When PdLaSb (#216) is calculated with the relaxation of a second structure type (r2SCAN), the theoretical change of the functional's gap to the ZrBeSi-type form is -0.45 eV and the change of volume to the ZrBeSi-type form is -3.7 %. We ran the relaxation of a second structure type (r2SCAN) on zirconium nitride fluoride (ZrNF) (#216) and found that its theoretical change of the functional's gap to the ZrBeSi-type form is -2.67 eV and its change of volume to the ZrBeSi-type form is -11.6 %.